Simulation summary

Crystal & Space group & System & Method & Remark & Result \\
\hline
the reaction H2O* → OH* + H* on Ir(111) precovered with 2.5 Me-amd per nm² & - & 1.61 nm² cell, Me-amd: N,N'-dimethylacetamidinate & harmonic transition-state theory on r²SCAN+rVV10//rev-vdW-DF2 & the same calculation in rev-vdW-DF2 missed its lab check on clean surfaces' barriers & log10 k$_{fwd}$ (s⁻¹) at 200 °C 4.4; log10 k$_{fwd}$ (s⁻¹) at 300 °C 5.6; log10 k$_{fwd}$ (s⁻¹) at 400 °C 6.4; log10 of the reverse rate constant in s⁻¹ at 300 °C, per site at unit coverages 7.3; log10 of the reactive uptake coefficient at 300 °C, excluding site blocking by the layer -3.5 \\
zinc-blende GaAs & F-43m & Si on As's site next to Te on As's site, in its lowest form at each charge & r²SCAN & - & relaxation volume in charge state 0 11.9 Å³; minimum dE_f/dε over defect orientations for biaxial tensile strain in the (001) plane, charge state 0 -62 meV/%; (dE_f/dε_∥)_max over orientations, (001) biaxial strain, tension positive, q = 0 -61 meV/%; ∂E$_{form}$/∂ε for [110] uniaxial loading with free lateral relaxation, tensile strain positive, charge 0 -30 meV/% \\
TaN & P$\bar{6}$2m & Co$_{i}$ migration & PBEsol on r²SCAN geometries & not checked against measurements & E$_m$ along [001] 1.64 eV; migration energy for three-dimensional diffusion 2.86 eV \\
amorphous InGaZnO4 (cooled at 3 K/ps) & - & O atom (bonded to 1 In and 2 Ga; 2.98 Å from the defect) at an O vacancy with one H 3.7 Å away (charge -1; as H on metal; the missing O was bonded to 1 In, 1 Ga and 2 Zn; the metals nearest to the vacant site are Ga at 1.2 Å, Ga at 1.7 Å, Ga at 2.8 Å, Zn at 3.0 Å and In at 3.3 Å) & r²SCAN & not checked against measurements; a learned potential made the glass; it may ionize in a larger cell; metals trap two of the electrons, and in HSE06 such forms are almost never as stable as charge +1; without the cell's charged background, about 0.2 eV higher per unit of positive charge; with the core hole its sign may differ & O 1s XPS binding energy shift (initial-state approximation) referenced to the mean of all O sites in the defect-free film 0.20 eV; change in the atom's initial-state O 1s binding energy on introducing the defect -0.02 eV \\
bare rutile TiO2(110) & - & surface O atom (bonded to 2 Ti, and to Si of the adsorbate; 0.1 Å above the adsorbate-free surface's top heavy atom) beside the adsorbed product of the step SiH3(NiPr2) → SiH3* + NiPr2*, coverage 0.87 per nm² & HSE06 ΔSCF on r²SCAN+rVV10 geometries & its lab check passed, but had no case like this; the product may have lower forms & O 1s core-level binding energy (CLBE, from the surface's pre-adsorption vacuum level, aligned to one measured peak) 536.89 eV; E$_B$(O 1s) − E$_B$(substrate O 1s) 0.75 eV \\
reaction Cu(hfac)(cod)* → Cu(hfac)* + cod* on Al-terminated θ-CuAl2(001) precovered with 1.6 hfac per nm² & - & 1.83 nm² cell, cod: 1,5-cyclooctadiene, hfac: hexafluoroacetylacetonate & rev-vdW-DF2 & this method missed its lab check on clean surfaces' barriers; the barrier may be far too high, as the path may not begin at the reactant's lowest pose; the surface itself rearranges; the layer rearranges into a higher form than its reference, and a lower one may exist; it binds differently on the clean surface; further bonds break past the saddle & transition-state energy relative to that on the clean surface, both referenced to the gas phase 1.17 eV \\
amorphous indium gallium zinc oxide with an atomic ratio of In:Ga:Zn = 3:2:1 & - & Zn atom (bonded to 5 O; 3.54 Å from the defect) at an O vacancy holding one H (charge +1; as H on metal; the missing O was bonded to 2 In, 1 Ga and 1 Zn; nearest metals In at 2.0 Å, In at 2.1 Å, Ga at 2.7 Å, Zn at 2.9 Å and Zn at 3.0 Å) & r²SCAN & not checked against measurements; a learned potential made the glass; without the cell's charged background, about 0.2 eV higher per unit of positive charge; with the core hole its sign may differ & Zn 1s XPS binding energy shift (initial-state approximation) referenced to the mean of all Zn sites in the defect-free film -0.19 eV; change in the atom's initial-state Zn 1s binding energy on introducing the defect -0.15 eV \\
Si-H cleavage by HF$_2$⁻(aq) in Si(SiH$_3$)$_3$-H (cluster model for Si) & - & associative attack at 1 molar etchant, with 6 more water molecules included explicitly & ωB97M-V/C-PCM//B3LYP-D4 & this method missed its lab check & relative Gibbs energy of the pre-reactive complex (25 °C, separated reactants as zero) 34.2 kJ mol⁻¹; first transition-state free energy referenced to the reactants at infinite separation (silicon–fluorine bond formation, 25 °C) 81.5 kJ mol⁻¹; ΔG$_{IM}$ relative to the sum of the isolated reactants (adduct intermediate, T = 25 °C) 71.1 kJ mol⁻¹; G$_{TS2}$ − ΣG(isolated reactants) at 25 °C (cleavage of the Si–H bond accompanied by 2 H transfers) 116.3 kJ mol⁻¹; ΔG(separated reactants → product complex) at 25 °C -21.9 kJ mol⁻¹ \\
S-for-anion substituted P42/nmc HfO$_2$, 3.12% of the anion sites & - & no external stress, supercell composition Hf$_{32}$O$_{62}$S$_2$ & DFT-LDA & not checked against measurements; the tetragonal cell is distorted, and is tetragonal only on average & shortest pseudocubic lattice parameter 5.061 Å; intermediate pseudocubic lattice constant 5.069 Å; longest cell edge in the pseudocubic setting 5.144 Å \\
ZrSi$_2$ & Cmcm & Rh diffusion via vacancies, Si-site substitution with a V_Si partner, c < a < b setting & r²SCAN & not checked against measurements & solute–vacancy binding energy (positive = attractive) -0.29 eV \\
amorphous indium gallium zinc oxide with an atomic ratio of In:Ga:Zn = 2:1:1 & - & O atom (neighbours Zn at 1.92 Å (which has 4 O), In at 2.04 Å (5 O), In at 2.07 Å (6 O), Ga at 2.33 Å (5 O)), quenched structure 6, no defects, broadening of 1 eV, energy axis shifted so the ZnO peak matches experiment & r²SCAN with a full core hole & such values missed their lab check; a learned potential made the glass & X-ray absorption onset E$_{onset}$ at the O K edge (0.25 Mb criterion) 531.98 eV; center of gravity of the O K-edge absorption from 528 to 548 eV 538.85 eV; energy of the 1st of 4 peaks in the oxygen K-edge X-ray absorption spectrum 533.7 eV; energy position of oxygen K-edge XANES peak 2 of 4 535.2 eV; E$_{peak}$ (O K-edge absorption, peak 3 of 4) 539.9 eV; oxygen K-edge absorption peak energy (4th of 4 peaks) 546.7 eV \\
gas-phase oxidative-addition pathway from IrCl3 + N2H4 to Ir(NH2)2Cl3 & - & - & CCSD(T)//ωB97X-D3(BJ) & the same calculation in ωB97M-V missed its lab check on transition metals' reaction enthalpies; strong spin-orbit coupling is left out & ΔH of reaction at 298 K -306.8 kJ mol⁻¹ \\
H$_2$O* → OH* + H* on acac-precovered Ru(0001) (2.5 acac/nm²) & - & 1.59 nm² cell, acac: acetylacetonate & RPBE//rev-vdW-DF2 & - & E$_a$ from the adsorbed reactant 1.03 eV; activation energy of the reverse reaction from the separately adsorbed products 1.38 eV \\
H$_2$O(a) → OH(a) + H(a) on Rh(211) precovered with 1.7 hexafluoroacetylacetonato ligands/nm² & - & 1.78 nm² cell, hfac: hexafluoroacetylacetonate & harmonic transition-state theory on r²SCAN+rVV10//rev-vdW-DF2 & the same calculation in rev-vdW-DF2 missed its lab check on clean surfaces' barriers; the layer has a lower arrangement that the search missed; counts from the reactant's rearranged layer; the search may have missed a lower arrangement of the layer; any barrier to entering the layer is left out; the slab's lower magnetic state isn't used & log10 of the reactive uptake coefficient at 300 °C, excluding site blocking by the layer -1.8 \\
F-terminated m-HfO$_2$($\bar{1}$11) (18.3 F nm⁻²) & - & ligand transfer F* + B(OCH3)3 → OCH3* + BF(OCH3)2, which hands OCH3 to a top Hf atom (originally bonded to 5 F and 3 O), 1.31 nm² supercell & ωB97M-V//r²SCAN+rVV10 & not checked against measurements; the starting site has a lower form; the surface is metastable, as it has a lower form & adsorption energy E$_{ads}$ prior to reaction, with negative values for exothermic adsorption -1.03 eV; energy of reaction from isolated reactants to desorbed products, with the surface in its most stable structure found -0.37 eV \\
ordered GeSe$_{0.75}$S$_{0.25}$ & P$\bar{1}$ & Ru substituting for Ge, ordered alloy, 2i site coordinated by 1 S and 2 Se, average bond length 2.53 Å, elemental reservoirs & HSE & a hybrid suits this metal reservoir poorly; not checked against measurements & energy of defect formation with the Fermi level at the gap centre 0.12 eV; equilibrium charge state for a mid-gap Fermi level 0.00 e; defect formation energy at the valence band maximum (q = 0) 0.12 eV; defect formation energy at the valence band maximum (q = -1) 1.22 eV; defect formation energy at the valence band maximum (q = -2) 2.47 eV \\
aqueous Al-N scission with HBr as the etching species (Al(OH)$_2$(H$_2$O)-NH$_2$ cluster for AlN) & - & extra explicit H2O: 3, etchant: 1 mol/L, preassociated, pathway: metal binds incoming ligand first & r²SCAN-D4/SMD//B3LYP-D4 & this method missed its lab check; the change with temperature is unreliable; the metal has fewer neighbors than in many solids, so may react far more easily than its film; the metal may hold too few waters; ωB97M-V's barriers on metals are below measured ones & log10 of the pseudo-first-order Eyring rate constant per bond in s⁻¹ at 80 °C and 1 mol/L preassociated etchant 4.1 \\
amorphous Ga-Zn-O with Ga:Zn = 1:5 & - & H atom (neighbours Zn at 1.68 Å (which has 3 O), Zn at 1.71 Å (3 O), Zn at 2.19 Å (3 O); nearest O at 2.58 and 2.68 Å) at an O vacancy holding two H (charge 0; as two H on metals; the missing O was bonded to 4 Zn; nearest metals Zn at 2.0 Å, Zn at 2.1 Å, Zn at 2.4 Å, Zn at 2.8 Å and Zn at 2.9 Å) & r²SCAN & such values missed their lab check, which had only other elements; a learned potential made the glass; includes a lasting rearrangement of the glass & ²H QCC (C_Q) 0.050 MHz; EFG asymmetry parameter η 0.79 \\
ordered Sc$_{0.125}$Al$_{0.875}$N & Cm & Pt substituting for Al, atomically ordered alloy, substitution at the 2a Wyckoff site, 4 neighbouring N atoms, average site–N distance 1.91 Å & r²SCAN with HSE06 band edges & such peaks were too low in GaN & peak emission energy E$_{em}$ for hole capture at charge -1 (if radiative) 1.87 eV \\
RuSi & Pm$\bar{3}$m & Sc substituting for Si, Δμ$_i$ ≤ 0 and vacancy E$_f$ ≥ 0 as the only bounds on the rich limits, no limits from other compounds & RPBE on r²SCAN geometries & not checked against measurements & defect formation energy of dissolved Sc, Ru-rich chemical potentials, bulk Sc reference -1.21 eV; defect formation energy of dissolved Sc, Si-rich chemical potentials, bulk Sc reference -0.74 eV \\
gaseous RhHF2 & - & name: difluorohydridorhodium & binary-encounter-Bethe (BEB) theory on G0W0 levels//ωB97X-D3(BJ) & not checked against measurements & total electron impact ionisation cross-section at 12 eV 0.0546 Å²; total electron impact ionisation cross-section at 15 eV 0.544 Å²; total electron impact ionisation cross-section at 20 eV 2.16 Å²; total electron impact ionisation cross-section at 30 eV 4.63 Å²; total electron impact ionisation cross-section at 50 eV 6.96 Å²; total electron impact ionisation cross-section at 70 eV 7.82 Å² \\
monoclinic ZrO$_2$ & P2$_1$/c & O–Hf complex (O$_{i}$–Hf$_{Zr}$), charge -2, atom: O with 3 Zr at 2.09 to 2.19 Å and 5 O at 2.36 to 2.62 Å, part of the defect & r²SCAN & - & ground-state q$_{Bader}$(O) -1.28 e \\
reaction W(C$_6$H$_6$)* + O* → W* + cyclo[CH(O)CHCHCHCHCH]* on the tungsten (110) surface & - & - & r²SCAN+rVV10//rev-vdW-DF2 & the same calculation in rev-vdW-DF2 missed its lab check; an adsorbate's ring lies on the surface, and has nearly left its metal; the barrier may be far too high, as the path may not begin at the reactant's lowest pose; only an estimate, as no saddle converged & activation barrier with respect to the separately adsorbed reactants 2.66 eV \\
wurtzite AlN & P63mc & Y on Al's site next to a vacancy of N, charge -1, spin 1, about Cs symmetry, nucleus: Al with 4 N at 1.86 to 1.90 Å, 5.32 Å from the atom with the most spin, mean of 2 alike & r²SCAN on HSE06 geometries & the ground state is unsure & quadrupole coupling constant C$_Q$(²⁷Al) 2.24 MHz; Voronoi spin population of the atom 0.012 electrons \\